First-principles data

DFT-HSE06 gives As$_{40}$Se$_{21.6}$Te$_{38.4}$ glass (remark: a learned potential made the glass) a theoretical band gap excluding tail states of 1.55 eV.
DFT-HSE06 gives Si$_{18}$Te$_{82}$ glass (remark: a learned potential made the glass) a theoretical band gap excluding tail states of 1.46 eV.
DFT-HSE06 predicts that Ge$_{31}$S$_{19.6}$Sb$_{14}$Se$_{20.4}$Si$_{15}$ glass (remark: a learned potential made the glass) has a theoretical band gap excluding tail states of 1.74 eV.
DFT-HSE06 gives amorphous As39Ga11.5Se49.5 (remark: a learned potential made the glass) a theoretical band gap excluding tail states of 2.08 eV.
DFT-HSE06 gives As$_{42}$Te$_{58}$ glass (remark: a learned potential made the glass) a theoretical band gap excluding tail states of 1.31 eV.
DFT-HSE06 predicts that amorphous Sb24Ga12Ge11.5Te44.1Se8.4 (remark: a learned potential made the glass) has a theoretical band gap excluding tail states of 1.38 eV.
r²SCAN+D3 predicts that Ge$_{19}$Se$_{81}$ glass (remark: a learned potential made the glass) has a theoretical band gap excluding tail states of 1.74 eV.
DFT-HSE06 gives As$_{24}$Sb$_{10}$Se$_{66}$ glass (remark: a learned potential made the glass) a theoretical band gap excluding tail states of 2.08 eV.
r²SCAN+D3 gives Ge$_{13}$S$_{67}$Si$_{20}$ glass (remark: a learned potential made the glass) a theoretical band gap excluding tail states of 2.64 eV.
DFT-HSE06 predicts that Ga$_7$Ge$_{40}$Se$_{20.1}$Te$_{32.9}$ glass (remark: a learned potential made the glass) has a theoretical band gap excluding tail states of 1.50 eV.
DFT-HSE06 predicts that As$_{19}$Ge$_{22}$S$_{38.7}$Si$_{14}$Te$_{6.3}$ glass (remark: a learned potential made the glass) has a theoretical band gap excluding tail states of 2.16 eV.
DFT-HSE06 gives amorphous As51Se49 (remark: a learned potential made the glass) a theoretical band gap excluding tail states of 2.09 eV.
DFT-HSE06 gives amorphous As12Ge11.5Se76.5 (remark: a learned potential made the glass) a theoretical band gap excluding tail states of 2.36 eV.
DFT-HSE06 predicts that Ge$_{38}$Se$_{18.9}$Si$_{20}$Te$_{23.1}$ glass (remark: a learned potential made the glass) has a theoretical band gap excluding tail states of 1.54 eV.
DFT-HSE06 predicts that Ge$_{26}$S$_{49.6}$Sb$_5$Se$_{12.4}$Si$_7$ glass (remark: a learned potential made the glass) has a theoretical band gap excluding tail states of 2.76 eV.
DFT-HSE06 gives As$_{24}$Ga$_{14}$Ge$_{11.5}$Se$_{50.5}$ glass (remark: a learned potential made the glass) a theoretical band gap excluding tail states of 2.10 eV.
DFT-HSE06 predicts that Ge$_{14}$Sb$_{25}$Se$_{34.8}$Si$_{17}$Te$_{9.2}$ glass (remark: a learned potential made the glass) has a theoretical band gap excluding tail states of 1.62 eV.
DFT-HSE06 gives Ge$_{29}$Sb$_{17}$Se$_{41}$Si$_{13}$ glass (remark: a learned potential made the glass) a theoretical band gap excluding tail states of 1.72 eV.
DFT-HSE06 gives amorphous Ge24Si16Se60 (remark: a learned potential made the glass) a theoretical band gap excluding tail states of 2.47 eV.
DFT-HSE06 predicts that Te$_{0.8}$Si$_{0.2}$ glass (remark: a learned potential made the glass) has a theoretical band gap excluding tail states of 1.50 eV.